{"compound": "Ge2MoCrTe6", "system": "sheet, +1% biaxial strain in its plane", "method": "PBEsol", "electron affinity (EA) [eV]": 4.81}